With HSE06, we obtain for the neutral silicon vacancy (site 2 of 2) in ordered TiMo₄Ge₁.₅Si₁.₅ (P1) (32 atoms/cell) a density of states within about 0.4 eV of the Fermi level of 0.397 states/eV per atom.

With r²SCAN+rVV10, we obtain for a neutral Ag vacancy (4-fold site) in BaAg2CuF8 (I-4) (24-atom cell) a density of states within about 0.4 eV of the Fermi level of 0.144 states/eV per atom, a spin polarisation near the Fermi level of -86.69 %, a net spin moment of the cell of 1 μB and a largest spin moment on one atom of 0.427 μB.

With HSE06, we obtain for neutral antisite zirconium on the scandium sublattice (site 1 of 2) in Sc₂PbZrO₆ (R3) (70-atom supercell, referenced to the pure elements) a defect formation energy of 1.6 eV.

Calculations on Cu substituting for Zn in ScAg2ZnF7 (Imm2) (1 in 4) with r²SCAN yield a calculated widest gap near the Fermi level of 1.482 eV and a calculated gap between filled and empty levels of 1.482 eV.

Calculations on a neutral Fe vacancy in Mg2FeRh4Ge (P4/mmm) (32-atom cell, from the pure elements) with PET-OMat-S (machine-learned potential) yield a defect formation energy of 1.8 eV.

Calculations on the (10-10) surface of SrCu3Si2 (P63/mmc) (10.4 Å film) with HISS (remark: doubtful: it includes the strain energy of another functional's geometry) yield a surface energy of 1.1 J/m².

With HISS, we obtain for TaCo₄Ga₃(100) surface (I4/mmm) (4.1-Å-thick slab) (remark: doubtful) a work function of 4.4 eV.

With r²SCAN+SOC, we obtain for HfRhSi(100) surface (Pnma) (12.9-Å-thick slab) a density of states within about 0.2 eV of the Fermi level of 0.532 states/eV per atom.

Calculations on HfPd₃(0001) surface (R-3m) (11.5-Å-thick slab) with PBEsol yield a density of states within about 0.2 eV of the Fermi level of 0.249 states/eV per atom.

With optB86b-vdW, we obtain for an iridium-for-tungsten substitution in WRh₃ (P6₃/mmc) (1 of 6 replaced) a density of states within about 0.4 eV of the Fermi level of 0.919 states/eV per atom.

Calculations on Mg2Rh5B2Ge (P4/mbm) with r²SCAN+SOC yield a density of states within about 0.4 eV of the Fermi level of 0.210 states/eV per atom.

With HSE06, we obtain for a sulfur-for-chlorine substitution in a sheet of Y₂GeCl₂ (1 of 14 replaced) (remark: doubtful) a work function of 4.5 eV.